According to r2SCAN, Mn4GaSe8 [F-43m, #216] has an elastic stiffness C11 of 72.5 GPa, an elastic stiffness C12 of 40.3 GPa and an elastic stiffness C44 of 32.7 GPa.
At the r2SCAN level, Sc2CoPd [P4/mmm] shows a reflectivity (450 nm) of 43 %, a reflectivity (550 nm) of 47 %, a reflectivity (633 nm) of 55 % and a reflectivity (650 nm) of 55 %.
At the r2SCAN level, Sr2PdSn6 [Amm2, #38] shows a plasma frequency ωp of 4.56 eV, a vF,rms of 7.97 ×10⁵ m/s, a λ × ρ0 of 20.1 ×10⁻¹⁶ Ω m², a lowest plasma frequency ωp of 1.79 eV, an ωp,max of 5.64 eV and a ρλ along the most favorable axis of 13.7 ×10⁻¹⁶ Ω m².
According to HSE06, K3AgNp2O9 [P-3m1] has a calculated smallest valence-to-conduction band separation at the same k-point of 1.96 eV, a calculated band gap with SOC of 1.55 eV and a calculated minimum vertical band gap in the presence of SOC of 1.55 eV.
At the r2SCAN level, HfNbMoZn [P4mm, #99] shows a modulus of rigidity of 48.6 GPa, a Young's modulus E of 132 GPa, a Poisson coefficient of 0.36, a crystal density of 10.4 g/cm3, a bulk modulus −V(∂P/∂V) of 154 GPa and an elastic anisotropy index Aᵁ of 0.18.
At the r²SCAN+U level, PaTaVO6 [P-31c, #163] shows a net magnetization of 0.00 Bohr magnetons per atom.
At the r2SCAN level, MoNi6Sb [Pmm2, #25] shows an electron occupation of the 5p subshell per antimony atom of 3.6 and an occupied Sb 5p band centre relative to EF of -5.51 eV.
According to r2SCAN, Ba3Pd4In7 [C2/m, #12] has an electron occupation of the 5p subshell per indium atom of 2.2 and an occupied In 5p band centre relative to EF of -2.49 eV.
According to r2SCAN, wurtzite AlP [P63mc] has a pressure derivative of the band gap of -8.4 meV/GPa, a calculated band gap volume deformation potential of 0.76 eV, a calculated direct band gap deformation potential ∂Eg,dir/∂ln V of -3.60 eV and a bulk modulus −V(∂P/∂V) of 90.4 GPa. When AlP (F-43m) is measured, the bulk modulus is 95 GPa.
According to r2SCAN, CaRh3O4 [Pm-3n, #223] has an avg. Bader charge (Ca) of 1.57 e, an avg. Bader charge (Rh) of 0.89 e and an avg. Bader charge (O) of -1.06 e.
According to r2SCAN, Ag5MnSe5 [C2/m] has a formation energy from the elements of -0.22 eV/atom.
At the r2SCAN level, Ti5PtZn4 [P4/mmm, #123] shows a net magnetization of 0.00 Bohr magnetons per atom.